Simulation summary

Crystal & Symmetry & System & Theory & Remark & Result \\
\hline
decomposition step of surface-bound cyclic C(O)CCHCHCHCH to cyclic CCCHCHCHCH plus adsorbed O on Ir(100) & - & - & optB88-vdW//rev-vdW-DF2 & the same calculation in rev-vdW-DF2 missed its lab check & activation barrier relative to the adsorbed reactant 1.16 eV \\
6-cation-layer free-standing (10-10) slab of hexagonal wurtzite ZnO (P63mc) & - & 2×1, no adsorbates, 1 Ga_Zn + 1 N_O / 34 Å², dopants in the outermost cation layer & r2SCAN+rVV10 & not checked against measurements & average ECN of Ga 3.9; avg. bond length (Ga) 1.873 Å; average Bader charge of Ga 1.80 e; average number of cation neighbors of N 4; avg. bond length (N) 1.890 Å; average Bader charge of N -1.51 e \\
SiO2(101) (α-cristobalite), 4.9 nm⁻² single silanols + 2.5 nm⁻² added HF & - & one impact of a neutral 50 eV Ar atom, normal incidence, aim point 0.1 Å from the highest-lying Si, line–atom distances 0.65 Å (F, 0.4 Å above top) and 0.10 Å (Si, 1.1 Å below top), 0 K slab & r2SCAN molecular dynamics & the total energy wasn't well conserved; one trajectory, not a mean & maximum Si recoil energy in the slab 3.59 eV; maximum O recoil energy in the slab 6.36 eV; maximum H recoil energy in the slab 0.38 eV; maximum F recoil energy in the slab 23.74 eV \\
the aqueous oxidation of the Si-Sb bond of Si(OH)3-SbH2 (a cluster model of antimony-doped silicon) by H2O2 & - & 3 further explicit waters, etchant at 1 mol/L, an alternative to the lowest path found, multistep oxidation & PBE0-D3(BJ)/SMD//B3LYP-D4 & this method missed its lab check; rough, as a constrained structure stands in for a saddle & overall free-energy barrier ΔG‡ (25 °C, largest climb from the reactants or any earlier minimum) 94.1 kJ/mol \\
an O vacancy with added H near the interface of amorphous Al2O3 on monolayer MoS2 & - & 1.5 Å into the amorphous Al2O3 from interface 1 & r2SCAN+rVV10 & one site in one model; includes a wider rearrangement of the stack; a lower structure may be missing; not checked against measurements & binding energy (positive if bound) relative to interstitial H 6.5 Å into the amorphous Al2O3 (Fermi level at the CBM of monolayer MoS2) 0.37 eV \\
cubic diamond (C) & - & substitutional magnesium, 1×10^20 uncharged defects per cm³, each with 2 unpaired electrons & HSE06 (partly with r2SCAN force constants) + T-matrix and Boltzmann transport & the same calculation in r2SCAN missed its lab check; leaves out scattering by the defect's spin or reorientation; rough, as its spin state depends on the k-points; rough, as a distortion around the defect is nearly unstable & ⟨τ_ph-def⁻¹⟩ at 4 THz (mass difference only) 0.045 ns⁻¹; ⟨τ_ph-def⁻¹⟩ at 6 THz (mass difference only) 0.26 ns⁻¹; ⟨τ_ph-def⁻¹⟩ at 8 THz (mass difference only) 0.97 ns⁻¹; ⟨τ_ph-def⁻¹⟩ at 12 THz (mass difference only) 9.3 ns⁻¹; ⟨τ_ph-def⁻¹⟩ at 16 THz (mass difference only) 61 ns⁻¹; ⟨τ_ph-def⁻¹⟩ at 24 THz (mass difference only) 48 ns⁻¹ \\
bare GaAs(110) & - & etch step *GaBr + HBr(g) → *GaBr-Br + H (on 1 As), where Br is shared with Ga (HBr splitting its H-Br bond; once the site has reacted with 1 HBr), 1.35 nm² cell & r2SCAN+rVV10 & - & r(Ga–Br) (newly formed bond, product) 2.50 Å \\
gas-phase conversion of TaHCl4 to TaH2Cl3 via protonolysis by H2 with release of HCl & - & - & ωB97X-D3(BJ) & - & length of the reacting Ta–Cl bond in the first reactant 2.27 Å; first-reactant Mayer bond order for the Ta–Cl bond that undergoes reaction 1.20; Hirshfeld charge of Ta in the first reactant 0.58 e; length of the reacting H–H bond in the second reactant 0.76 Å; H-H Mayer bond order (reacting bond, second reactant) 1.00 \\
Ag(100) + 18.1 F/nm² (adsorbed on the bare surface) & - & reaction F(g) → F(surface), 1.33 nm² supercell & rev-vdW-DF2//r2SCAN+rVV10 & r2SCAN+rVV10 missed its lab check; a rebuilt layer, which a real surface needn't reach & integral reaction energy at this coverage, averaged from zero coverage -3.47 eV \\
shorted capacitor of tetragonal (P42/nmc) Hf0.5Zr0.5O2 (100) between O-ended RuO2(100) electrodes & - & 8 cation planes thick, ordered alloy, clamped to the polar phase's lattice, pseudocubic indices, fourfold axis in the plane along the polar phase's long axis, rutile RuO2 strained to fit the film, abrupt single-domain model & LDA on r2SCAN+rVV10 geometries & the same calculation in HSE06 missed its lab check; an electrode reconstructed & mean electron SBH of the two contacts 2.42 eV; hole injection barrier averaged over the top and bottom electrodes 1.73 eV \\
bare W(110) & - & surface W atom (bonded to H and 10 W, and to C of the adsorbate; level with the adsorbate-free surface's top heavy atom; one of 2 alike) beside the adsorbed product of the step NMe2* → NMe* + CH3* (earlier: NMe2 is adsorbed alone), coverage 0.88 per nm² & r2SCAN ΔSCF on r2SCAN+rVV10 geometries & its lab check passed, but had no case like this; the product may have lower forms & W 4f7/2 binding energy (referenced to the Fermi level, calibrated to one measured line) 31.24 eV; ΔBE(W 4f7/2) vs. the substrate peak -0.15 eV; ΔBE_initial(W 4f7/2) vs. substrate peak 0.03 eV; W 4f7/2 XPS shift due to final-state effects, measured from the substrate's own peak -0.18 eV \\
intermediate of the gas-phase ligand exchange Ru(CH2CHCH2)2(cod) + AlCl3 → Ru(CH2CHCH2)(cod)Cl + Al(CH2CHCH2)Cl2 & - & singlet, with both the old and the new bonds; cod: 1,5-cyclooctadiene & r2SCAN-D4//ωB97X-D3(BJ) & not checked against measurements & 298 K enthalpy referenced to the isolated reactants -47.1 kJ/mol \\
bare InAs(110) & - & band of the symmetric Mo-O stretch of O bonded to In and Mo (one mode per cell) at the reacting site after the step MoO2Cl2 → MoO2Cl* + Cl*, 1.6 nm² cell & r2SCAN+rVV10 & the product may have lower forms & mean internuclear distance r of the bonds taking part in the stretch 1.721 Å; Cartesian interatomic force constant along the bond 39.2 eV/Å² \\
RuAl(110)/FE-Hf0.5Zr0.5O2(001) (Pca2_1)/RuAl(110) junction at zero bias (short circuit) & - & 8 cation planes thick, ordered alloy, CsCl-type RuAl strained to fit the film, abrupt single-domain model, polarization counted from cubic fluorite, with 1/2 O added and 1/2 H added for each outermost cation at its top interface, polarized toward the top interface & TASK on r2SCAN+rVV10 geometries & not checked against measurements & out-of-plane internal field E_int in the film (positive if parallel to the polarization) 1.1 MV/cm \\
monoclinic ZrO2 & P21/c, no. 14 & pair made of magnesium on the zirconium site and the oxygen vacancy, charge -1, spin 1/2, on the O site with 3 Zr at a mean 2.09 Å, about C1 symmetry, nucleus: Zr with 6 O at 2.05 to 2.26 Å, 3.43 Å from the atom with the most spin & DD-PBE0 on HSE06 geometries & not checked against measurements & ⁹¹Zr quadrupole coupling constant C_Q -44.6 MHz \\
adsorbate-free Cu (100) facet & - & C atom (bonded to H, O and 2 C) of intact adsorbed iPrOH, θ = 0.99 nm⁻² & r2SCAN on r2SCAN+rVV10 geometries & - & Bader charge on C in the ground state 0.45 e; q_Bader(C) with the core hole (hole charge included) -0.64 e; adsorbate Bader electron gain in the core-hole state (overstates charge transfer) 0.43 \\
the aqueous equilibrium [Cu(H2PO4)2(H2O)3] + H2PO4⁻ ⇌ [Cu(H2PO4)3(H2O)2]⁻ + H2O & - & ligand, in any protonation state: phosphate & r2SCAN-D4/SMD//B3LYP-D4 with 12 explicit outer waters & the same calculation in ωB97M-V/SMD missed its lab check; the method's mean absolute error on like measurements is 2.9 log units; a species may have a lower form & log₁₀ K_bind (25 °C) 1.8 \\
the gas-phase insertion MoHCp(CO)3 + SiCl2 → Mo(SiHCl2)Cp(CO)3 & - & - & ωB97M-V//ωB97X-D3(BJ) & - & quantum tunnelling correction factor at 100 °C from the Eckart model for the highest transition state 1; quantum tunnelling correction factor at 200 °C from the Eckart model for the highest transition state 1; quantum tunnelling correction factor at 300 °C from the Eckart model for the highest transition state 1; quantum tunnelling correction factor at 400 °C from the Eckart model for the highest transition state 1 \\
the reaction cyclo[C(CH3)(SiI)CHCHCHCH]* → cyclo[C(CH3)(Si)CHCHCHCH]* + I* on Si-terminated ZrSi2(021) (axes c < a < b) & - & - & harmonic transition-state theory on RPBE//rev-vdW-DF2 & - & 200 °C forward rate constant, log10(k/s⁻¹) 13.0; 300 °C forward rate constant, log10(k/s⁻¹) 13.1; 400 °C forward rate constant, log10(k/s⁻¹) 13.1; log10 k_b (s⁻¹ per site, unit coverages) at 300 °C 0.2 \\
second transition state for Ta–O bond cleavage in TaO(OH)2-OTaO(OH)2 (Ta2O5 cluster model) by H3PO4 in aqueous solution & - & 4 further explicit waters, etchant at 1 mol/L, a path on which the metal first binds the new group; at this point: Ta-O forms & B3LYP-D4/C-PCM & - & tantalum–oxygen separation along the bond to the leaving group 1.929 Å; imaginary frequency magnitude 69 cm⁻¹; tantalum–oxygen separation along the forming bond 2.843 Å; forming bond–leaving group bond angle 82 degrees \\
reactant complex of the gas-phase abstraction Ir(MeCp)(chd) + O → Ir(cyclo[CH2CHCHCHCHCH])(MeCp) + OH & - & triplet; chd: 1,3-cyclohexadiene & PW6B95-D3(BJ)//ωB97X-D3(BJ) & not checked against measurements & 298 K enthalpy referenced to the isolated reactants -177.2 kJ/mol \\
MoP & P-6m2, no. 187 & vacancy-assisted gold migration, substituting for P, as a complex with a vacant P site & DFT (r2SCAN) & this method missed its lab check & activation energy of diffusion at a fixed vacancy concentration 1.67 eV \\
Si vacancy near the interface of pseudomorphic Si on Si0.75Ge0.25(001) & - & 7.4 Å into the Si from interface 1, Si coordination 4 & hybrid DFT (HSE06) & one site in one model; one charge is only metastable; this method missed its lab check & vertical trap level above E_V of Si0.75Ge0.25, charge state +2 → +1 -0.04 eV; E(q = +1, geometry of q = +2) − E(q = +1, relaxed geometry) 0.09 eV; vertical trap level above E_V of Si0.75Ge0.25, charge state +1 → +2 -0.21 eV; E(q = +2, geometry of q = +1) − E(q = +2, relaxed geometry) 0.08 eV; 1D configuration coordinate offset ΔQ, charge states +2/+1 1.7 amu^½ Å \\
a shorted capacitor of polar (Pca21) Hf0.5Zr0.5O2 (001) between Ti-ended TiN(111) electrodes & - & 8 cation planes thick, ordered alloy, rock-salt TiN strained to fit the film, single domain, polarization counted from cubic fluorite, with Al in place of all the outermost cations and 1/2 O removed for each outermost cation at its top interface, at the top electrode & PBEsol with a finer k-mesh on r2SCAN+rVV10 geometries & the same calculation in r2SCAN+rVV10 missed its lab check; an interface reacted; includes any change in the interface's bonding & switching-induced shift of the electron injection barrier (P away from minus toward the electrode) 0.90 eV \\
α-AlF3(01-12) with a single AlF3 ad-unit & - & ligand transfer F* + Si(CH3)3(NMe2) → NMe2* + SiF(CH3)3, which hands NMe2 to the added Al atom (originally bonded to 5 F), 1.92 nm² supercell & r2SCAN+rVV10 & the product has a lower form & reaction ZPE change, ΔZPE_rxn (separated products minus separated reactants) -0.02 eV \\
Ru & P63/mmc, no. 194 & C_i-N_i defect pair, pair at 2.68 Å in a cell of 96 lattice sites, bridged by 2 host atoms, 6 Ru in the first shell of C, 6 in that of N & RPBE on rescaled r2SCAN geometries & not checked against measurements & pair binding energy (positive when binding is favorable) -0.341 eV \\
antipolar orthorhombic (Pbca) ZrO2 with Sr on 3.12% of the cation sites and Ta on 6.25% of the cation sites & - & stress-free, one quasi-random Zr29Ta2SrO64 cell & r2SCAN+rVV10 & not checked against measurements & computed bandgap (counting any defect levels) 3.99 eV \\
interstitial hydrogen in amorphous indium tin zinc oxide (In:Sn:Zn = 3:1:2) & - & - & hybrid DFT (HSE06) & a learned potential made the glass; not checked against measurements; leaves out levels buried in the valence band; some of its traps are shallow in r2SCAN, and may ionise in a larger cell & site-to-site scatter (1σ) of the occupied KS defect level, charge state -1, hydroxyl and two trapped electrons 0.31 eV \\
W in place of Ru at the RuAl(110) / TaN(0001) (WC-type, Ta-terminated) coincidence interface & - & 1 solute per 1.51 nm², 6:10 surface unit cell match, twist angle 24.7°, TaN strain 1.6% and -0.5% & DFT (PBEsol) & the same calculation in r2SCAN missed its lab check; an idealized interface, with no sites tried inside the TaN; the conductor would break within itself first & free-surface minus interface segregation energy per solute atom (Rice-Wang, negative = embrittling), with the solute on the TaN fracture surface 1.18 eV \\
one adsorbed platinum atom on a dimerized Si(100)-(2×1) surface whose dimer atoms each carry a single chlorine atom & - & - & r2SCAN+rVV10 & the adatom is metastable, as it's lower once it enters or rearranges the surface & shortest interatomic distance to Si at the equilibrium adsorption site (lowest in energy) 2.25 Å; vertical distance above the outermost atom of the clean surface, at the minimum-energy site -0.77 Å; Bader charge at the most stable site -1.14 e; adatom local spin magnetic moment, magnitude, by Hirshfeld analysis at the energetically most favourable site 0.00 μB \\
amorphous form of Ga2O3 & - & O atom (bonded to 3 Ga; 2.81 Å from the defect) at interstitial H (charge -1; as H on metal; nearest metals Ga at 1.6 Å, Ga at 2.0 Å, Ga at 2.7 Å, Ga at 2.9 Å and Ga at 2.9 Å) & DFT (r2SCAN) & not checked against measurements; a learned potential made the glass; usually not the lowest form at this charge; without the cell's charged background, about 0.2 eV higher per unit of positive charge; with the core hole its sign may differ & O 1s XPS binding energy shift (initial-state approximation) referenced to the mean of all O sites in the defect-free film -0.12 eV; initial-state chemical shift of the O 1s XPS binding energy from the same atom's defect-free value -0.19 eV \\
H-passivated AlN(0001), except at the reaction site & - & reaction AlCl3(g) + NH2* → NH(AlCl2)* + HCl(g) (exchange with a surface group; the two bonds swap partners) at a surface Al atom, θ_H = 0.75 ML, neighbouring Al site occupied by H, cell area 1.00 nm² & HSE06-D3(BJ)//r2SCAN+rVV10 & not checked against measurements; the surface rearranged as it relaxed & E(separated products) − E(separated reactants) -0.80 eV \\